{"compound": "tetragonal ordered MnIn0.5Ga0.5", "space_group": "P4/mmm", "method": "PBEsol+SOC", "density of states within about 0.2 eV of the Fermi energy [states/eV per atom]": 0.455, "largest atomic spin magnetic moment [Bohr magnetons]": 2.520, "maximum absolute local orbital moment [Bohr magnetons]": 0.020}
{"compound": "orthorhombic MgYZn2In", "space_group": "F222", "method": "PET-OMat-S (machine-learned potential)", "volume [A^3/atom]": 21.3}
{"compound": "tetragonal BePbN2", "space_group": "I-42d", "method": "DFT-r2SCAN", "E_f [eV/atom]": 0.03}
{"compound": "hexagonal Ti3Cu4Ga2", "space_group": "P-62m", "method": "HSE12s", "density of states within about 0.2 eV of the Fermi energy [states/eV per atom]": 0.370}
{"compound": "cubic SrNbOsGa", "space_group": "F-43m", "method": "DFT (LDA)", "volume [A^3/atom]": 17.4}
{"compound": "hexagonal Hf2N2Se", "space_group": "P6_3/mmc", "method": "DFT-r2SCAN", "directional harmonic mean hole mass ⟨1/mh*⟩⁻¹ [m_e]": 0.415, "energy relative to the P-3m1 phase [meV atom⁻¹]": -14.30}
{"compound": "cubic Ca2NiSbO6", "space_group": "Fm-3m", "method": "DFT-PBEsol", "volume [A^3/atom]": 11.4}
{"compound": "PtSi4C4Sn", "space_group": "P3m1", "method": "DFT-PBEsol", "remark": "without LO-TO splitting", "highest optical phonon frequency at Γ [cm^-1]": 892}
{"compound": "rhombohedral ordered ZnSe0.4Te0.6", "space_group": "R3m", "method": "r²SCAN-L", "theoretical lowest direct band-gap energy E_dir [eV]": 0.918}
{"compound": "D022 NbAl3", "space_group": "I4/mmm", "system": "-2.4% biaxial strain in the (110) plane", "method": "PBEsol+DMFT", "highest long-lived on-site d-electron moment in the paramagnetic (PM) phase [Bohr magnetons]": 0.038, "largest instantaneous d-shell magnetic moment [Bohr magnetons]": 1.693, "quasiparticle mass renormalisation": 1.081}
{"compound": "chalcopyrite BeSiN2", "space_group": "I-42d", "system": "-1% biaxial strain in the (110) plane", "method": "DFT-r2SCAN", "E_strain [meV atom⁻¹]": 3.353, "direction-averaged in-plane stress σip (positive for tension) [GPa]": -6.112}
{"compound": "rhombohedral InAl6N7", "space_group": "R3m", "system": "+1% uniaxial strain along [0001]", "method": "SevenNet-0+D3(BJ) (machine-learned potential)", "volume [A^3/atom]": 11.2}
{"compound": "tetragonal YMnRuP2", "space_group": "I-4m2", "method": "HISS", "theoretical VBM–CBM gap [eV]": 0.00}
{"compound": "tetragonal Mn4BC", "space_group": "I422", "method": "DFT-r2SCAN", "volume [A^3/atom]": 8.4}
{"compound": "tetragonal LaNb2Ru3", "space_group": "P4/mmm", "system": "+2.4% biaxial strain in the (100) plane, other dimensions held", "method": "DFT-PBEsol", "theoretical VBM–CBM gap [eV]": 0.00}
{"compound": "rhombohedral Pt5Pd3", "space_group": "R-3m", "method": "MS0", "E_f [eV/atom]": -0.04}
{"compound": "Pd3Ag", "space_group": "Pm-3m", "system": "-2.25% biaxial strain in the (001) plane, other dimensions held", "method": "EAM (force field)", "remark": "without LO-TO splitting", "highest optical phonon frequency at Γ [cm^-1]": 229}
{"compound": "rhombohedral RbTlSe", "space_group": "R3m", "method": "DFT-PBEsol", "bulk modulus [GPa]": 16}
{"compound": "MgLa2TiO6", "space_group": "C2/m", "system": "-1.2% uniaxial strain along [001]", "method": "CHGNet 0.3.0+D3(BJ) (machine-learned potential)", "E_strain [meV atom⁻¹]": 1.109, "applied uniaxial stress (σ > 0 for tension) [GPa]": -2.438}
{"compound": "trigonal CaLa3Al8", "space_group": "P3m1", "method": "DFT-PBEsol", "bulk resistivity at room temperature [μΩ cm]": 66.4}
{"compound": "NbAu", "space_group": "Pmma", "system": "on the lattice of NbPt", "method": "DFT (LDA)", "density of states within about 0.2 eV of the Fermi energy [states/eV per atom]": 0.671, "Fermi-surface average of vF [10⁵ m/s]": 4.753}
{"compound": "trigonal Pb2SnS2Te", "space_group": "P-3m1", "system": "at 4 GPa", "method": "MACE-MPA-0 (machine-learned potential)", "volume [A^3/atom]": 26.9}
{"compound": "RbHgScF6", "space_group": "P312", "system": "+2.4% uniaxial strain along [11-20], other dimensions held", "method": "DFT-r2SCAN", "static dielectric constant ε0": 7.5}
{"compound": "orthorhombic CaSrGaSi", "space_group": "Amm2", "method": "DFT-PBEsol", "remark": "doubtful", "Fermi-surface average of vF [10⁵ m/s]": 3.612}